First-principles data

ordered W₀.₅Mo₀.₅S₁.₅Se₀.₅ [C2/m], freestanding sheet, 1 ML; DFT-LDA (remark: doubtful); EA 4.23 eV
Lu2O2Se [P63/mmc], (11-20) surface, 5.6 Å film; r2SCAN+D3(BJ); EA 2.75 eV
SbBO₃, phosphorus dopant on an antimony site (P_{Sb}) in a sheet, sublattice concentration 1/6; HSE06 hybrid DFT (remark: doubtful); EA 2.05 eV
ZrO₂ (zirconia) [Pca2₁], (110) surface, 10.9 Å slab; DFT-LDA; EA 2.58 eV; vs measured: ZrO2 (phase not stated): electron affinity = 2.5 eV
KCuH2 [C2/m], (110) surface, 16.6 Å film; r2SCAN meta-GGA; EA 1.39 eV
SiTe₂ (silicon ditelluride), neutral silicon vacancy (V_{Si}) in a sheet, simulation box of 24 atoms; mBEEF; EA 3.90 eV
Ga₂Al₂NP₃ [R3m], (11-20) surface, 3.7 Å slab; mBEEF; EA 3.49 eV
Rb₂AgVSe₄ [Fddd], (100) surface, 5.9 Å slab; HSE06 hybrid DFT; EA 3.19 eV
La₃ScO₆ [Amm2], (010) surface, 4.7 Å slab; HSE12s+SOC; EA 2.48 eV
HMnCl₃ [P-1], freestanding sheet, 1 ML; DFT-LDA (remark: not the ground state); EA 4.70 eV
Ga₄SiO₈ [C2/m], (001) surface, 22.6 Å slab; BEEF-vdW; EA 5.59 eV
HgTl₂SnI₄ [C2/m], (010) surface, 11.6 Å slab; HSE06 hybrid DFT; EA 3.36 eV
SrGe₂As₂ [R-3m], freestanding sheet, 3-layer-thick film; HSEsol; EA 3.78 eV
ordered In₀.₅Ga₀.₅S [P2₁/m], (010) surface, 9.2 Å slab; HSE06 hybrid DFT; EA 3.29 eV
CdS (cadmium sulfide) [R3m], (11-20) surface, 6.2 Å slab; HSE06 hybrid DFT; EA 3.71 eV; vs measured: CdS (P63mc): electron affinity = 4.5 eV (n-type)
SrGe₂I₆, neutral iodine vacancy (V_{I}) (next to 1 Ge and 2 Sr) in a sheet, simulation box of 27 atoms; HSE12s (remark: doubtful); EA 3.74 eV